Computed values

Pd2P4S5O7 in P1 | r²SCAN | volumetric mass density 3.391 g/cm3 | mean distance to the closest neighbouring atom 1.725 angstrom | cell length a 4.426 angstrom | lattice constant b 5.140 angstrom | c-axis length 13.12 angstrom | mean shortest distance from O to any other atom 1.560 angstrom
Hf4RuAlC2 in P-6m2 | r²SCAN | volumetric mass density 11.36 g/cm3 | mean distance to the closest neighbouring atom 2.418 angstrom | cell length a 3.229 angstrom | c-axis length 14.02 angstrom | avg. NN distance at the Hf site (3 neighbors) 2.278 angstrom
BaNiAs in P-6m2 | r²SCAN | volumetric mass density 6.271 g/cm3 | mean distance to the closest neighbouring atom 2.724 angstrom | cell length a 4.131 angstrom | c-axis length 4.854 angstrom | avg. NN distance at the Ni site (3 neighbors) 2.385 angstrom
Be3Zn2O5 in R3m | r²SCAN | volumetric mass density 4.533 g/cm3 | mean distance to the closest neighbouring atom 1.705 angstrom | cell length a 2.874 angstrom | c-axis length 36.52 angstrom | avg. NN distance at the O site (4 neighbors) 1.791 angstrom
CsTlCaBrI3 in Imm2 | HSE | volumetric mass density 4.278 g/cm3 | mean distance to the closest neighbouring atom 3.167 angstrom | cell length a 5.639 angstrom | lattice constant b 6.126 angstrom | c-axis length 18.83 angstrom | avg. NN distance at the Tl site (9 neighbors) 4.028 angstrom
In3B2As5 in Imm2 | r²SCAN | volumetric mass density 5.677 g/cm3 | mean distance to the closest neighbouring atom 2.272 angstrom | cell length a 3.869 angstrom | lattice constant b 19.40 angstrom | c-axis length 5.774 angstrom | average nearest-neighbor distance around In (CN = 4) 2.611 angstrom
La2Pd2O3N in Fmmm | r²SCAN | volumetric mass density 7.998 g/cm3 | mean distance to the closest neighbouring atom 2.204 angstrom | cell length a 6.744 angstrom | lattice constant b 8.224 angstrom | c-axis length 8.274 angstrom | avg. NN distance at the Pd site (4 neighbors) 2.062 angstrom
SiGe8C in R3m | r²SCAN | volumetric mass density 5.057 g/cm3 | mean distance to the closest neighbouring atom 2.303 angstrom | cell length a 3.864 angstrom | c-axis length 47.33 angstrom | avg. NN distance at the Si site (4 neighbors) 2.380 angstrom
Ba3NAs in P6_3/mmc | HSE | volumetric mass density 5.437 g/cm3 | mean distance to the closest neighbouring atom 2.845 angstrom | cell length a 7.343 angstrom | c-axis length 6.553 angstrom | avg. NN distance at the As site (12 neighbors) 3.801 angstrom
Hf2GePtS8 in C2/m | HSE | volumetric mass density 5.658 g/cm3 | mean distance to the closest neighbouring atom 2.428 angstrom | cell length a 12.21 angstrom | lattice constant b 7.276 angstrom | c-axis length 7.011 angstrom | lattice angle β of the conventional cell 123.8 deg
Ba2MgZnAl in Cm | r²SCAN | volumetric mass density 4.017 g/cm3 | mean distance to the closest neighbouring atom 3.072 angstrom | average nearest-neighbor distance around Zn (CN = 3) 2.768 angstrom | average nearest-neighbor distance around Mg (CN = 3) 2.834 angstrom
Zr3Si4C7 in R3m | r²SCAN | volumetric mass density 4.336 g/cm3 | mean distance to the closest neighbouring atom 1.968 angstrom | cell length a 3.271 angstrom | c-axis length 58.29 angstrom | avg. NN distance at the Zr site (4 neighbors) 2.141 angstrom